* monoclinic HfO2(010) between Pt(111) electrodes, O atom (bonded to 3 Hf at 2.02 to 2.22 Å; 2.6 Å from the defect's centre; 3.7 Å into the monoclinic HfO2(010) from the electrode's outer plane) at interstitial O (1.9 Å into the monoclinic HfO2(010) from the electrode's outer plane) in a stack: PBEsol ΔSCF on r²SCAN geometries (remark: atoms' shifts narrowly missed their lab check; one small model of the interface) change in the same atom's O 1s binding energy on introducing the defect -0.29 eV, O 1s core-level shift in the initial-state approximation, with respect to the same atom in the absence of the defect -0.34 eV, final-state contribution to the O 1s core-level shift relative to the same atom without the defect 0.05 eV